Computed values

Calculations on the reaction [C2H5S]* + Ru(tmm)(CO)3 → [C2H5S]Ru(tmm)(CO)2* + CO (Ru(tmm)(CO)3 = tricarbonyl(trimethylenemethane)ruthenium) at a full inhibitor layer of diethyl disulfide (bound by Et2S2 → 2 C2H5S*; 2.8 per nm²) on clean TiN(100) surface (1.78 nm² slab cell, gas phase at 10 Pa) with transition-state theory on r2SCAN+rVV10 (remark: not checked against measurements; a higher saddle may lie on the way; from a constrained structure, not a true saddle; other bonds change too; with estimated vibrations) yield a log10(k_−1/s⁻¹) for the reverse step at 250 °C of 5.8.
Calculations on the reaction MoO2Cl2 → MoO2Cl2 (which only trades Cl with the surface, and is left with no bond to it) on Cu(100), with half a layer of Cl in fourfold hollows (c(2×2)) (1.01 nm² cell, gas at 10 Pa) with transition-state theory on r2SCAN+rVV10 (remark: this method missed its lab check on sticking probabilities; a higher saddle may lie on the way; a product has no bond to the surface, and might desorb; the saddle may be that of another motion) yield a log10(k_−1/s⁻¹) for the reverse step at 250 °C of 5.6.
With transition-state theory on optB88-vdW//r2SCAN+rVV10, we obtain for the reaction C4H11OSi* → CH2* + C3H9OSi* at a full inhibitor layer of methoxytrimethylsilane (bound by SiMe3(OMe) → SiC4H11O* + ½ H2; 2.5 per nm²) on Ru (0001), bare (cell footprint 1.57 nm²) (remark: r2SCAN+rVV10 missed its lab check on layers' densities and losses; an unconfirmed saddle; some of the layer's molecules broke further as it was packed; the products may lie far above their lowest places; with estimated vibrations) a log10(k_−1/s⁻¹) for the reverse step at 250 °C of 6.5.
Calculations on the reaction MoCl5 → MoCl5* (between the inhibitors) at a full inhibitor layer of 1-octanethiol (bound by OctSH → C8H17S* + ½ H2; 6.1 per nm²), less one molecule per cell, on W (110), bare (1.48 nm² slab cell, gas phase at 10 Pa) with transition-state theory on optB88-vdW//r2SCAN+rVV10 (remark: not checked against measurements; from a constrained structure, not a true saddle; the inhibitors move aside, over an unknown barrier; the top may be a constrained point on the way into the layer; with estimated vibrations) yield a log10(k_−1/s⁻¹) for the reverse step at 400 °C of -8.9 and a log10 of the reactive sticking probability at 400 °C of -2.1.
Calculations on the reaction Hf(NMe2)4 → C8H23HfN4* + H* (by C-H scission; Hf(NMe2)4 = tetrakis(dimethylamido)hafnium) at a full inhibitor layer of bis(dimethylamino)dimethylsilane (bound by SiMe2(NMe2)2 → SiC4H12N* + C2H6N*; 1.3 per nm²) on clean C54-TiSi₂(001) (1.57 nm² slab cell, gas phase at 10 Pa) with transition-state theory on optB88-vdW//r2SCAN+rVV10 (remark: not checked against measurements; a product has no bond to the surface, and might desorb; the slab has a lower form; with estimated vibrations) yield a log10(k_−1/s⁻¹) for the reverse step at 250 °C of 12.3.
Calculations on the reaction [C4H9S]* + MoO2Cl2 → Cl* + [C4H9S]MoO2Cl at a full inhibitor layer of butanethiol (bound by BuSH + F* → C4H9S* + HF; 4.2 per nm²), less one molecule per cell, on amorphous HfO2 with 6.7 F per nm² (1.19 nm² cell, gas at 10 Pa) with transition-state theory on ωB97M-V//r2SCAN+rVV10 (remark: not checked against measurements; from a constrained structure, not a true saddle; one patch of a glass that a learned potential made; other bonds change too; the slab has a lower form; the true top may be higher; with estimated vibrations) yield a log10(k_−1/s⁻¹) for the reverse step at 400 °C of 8.1.
Calculations on the reaction O-H* + Ru(EtCp)2 → O-Ru(EtCp)* + EtCpH (Ru(EtCp)2 = bis(ethylcyclopentadienyl)ruthenium) at a full inhibitor layer of aniline (bound by aniline + OH* → C6H6N* + H2O; 3.3 per nm²), less one molecule per cell, on hydroxylated (0001) face of hexagonal La₂O₃ at an areal OH density of 10.0 nm⁻² (1.20 nm² slab cell, gas phase at 10 Pa) with transition-state theory on HSE06-D3(BJ)//r2SCAN+rVV10 (remark: not checked against measurements; other bonds change too; the slab has a lower form; the surface has many forms, and lower ones may exist; with estimated vibrations) yield a log10(k_−1/s⁻¹) for the reverse step at 250 °C of 11.2.
With transition-state theory on HSE06-D3(BJ)//r2SCAN+rVV10, we obtain for the reaction RuO(μ-O)2* + H2 → RuH(OH)(μ-O)2* on Si(100)-(2×1), with one H on each dimer atom, carrying the product of RuO4 → RuO3* + O* (with further changes of bonds, opening one of the surface's Si-Si bonds, with one of its O inserted into a bond of the surface) (1.18 nm² slab cell, gas phase at 10 Pa) (remark: not checked against measurements; its electronic state is in doubt; other bonds change too; the precursor's own reaction is doubtful; the reference surface relaxed to a lower form; the surface rearranged as it relaxed) a log10(k_−1/s⁻¹) for the reverse step at 250 °C of -1.3.
With transition-state theory on rev-vdW-DF2//r2SCAN+rVV10, we obtain for the reaction CoCp2 → C10H9Co* + H* (by C-H scission; CoCp2 = bis(cyclopentadienyl)cobalt) on Mo (110), bare (1.12 nm² slab cell, gas phase at 10 Pa) (remark: this method missed its lab check on sticking probabilities; crowded by its periodic images) a log10(k_−1/s⁻¹) for the reverse step at 250 °C of 4.2 and a log10 of the reactive sticking probability at 250 °C of 0.0.
Calculations on the reaction Hf(NO3)4 → Hf(NO3)3* + NO3* on wz-CoO(0001) with 5.7 bridging OH nm⁻², as a model of the native oxide on cobalt (1.40 nm² slab cell, gas phase at 10 Pa) with transition-state theory on r2SCAN+rVV10 (remark: this method missed its lab check on sticking probabilities; a lower path may exist) yield a log10(k_−1/s⁻¹) for the reverse step at 250 °C of 0.3.
Calculations on the reaction O-H* + MoO2(acac)2 → O-MoO2(acac)* + Hacac (MoO2(acac)2 = bis(acetylacetonato)dioxomolybdenum) at a full inhibitor layer of acetylacetone (enol) (bound by Hacac + OH* → C5H7O2* + H2O; 3.6 per nm²), less one molecule per cell, on amorphous Al₂O₃ surface with an OH density of 7.2 nm⁻² (1.11 nm² slab cell, gas phase at 10 Pa) with transition-state theory on rev-vdW-DF2//r2SCAN+rVV10 (remark: not checked against measurements; from a constrained structure, not a true saddle; one patch of a glass that a learned potential made; the inhibitors move aside, over an unknown barrier; the slab has a lower form; the top may be a constrained point on the way into the layer; with estimated vibrations) yield a log10(k_−1/s⁻¹) for the reverse step at 250 °C of 6.2 and a log10 of the reactive sticking probability at 250 °C of -12.2.
With transition-state theory on r2SCAN+rVV10, we obtain for the reaction Si-H* + MoCl5 → Si-Cl* + MoHCl4 on β-Si₃N₄(0001) functionalized with Si-H (6.0 nm⁻²) and NH (6.0 nm⁻²) (1.50 nm² slab cell, gas phase at 10 Pa) (remark: this method missed its lab check on sticking probabilities; with estimated vibrations) a log10(k_−1/s⁻¹) for the reverse step at 250 °C of 2.1 and a log10 of the reactive sticking probability at 250 °C of -9.1.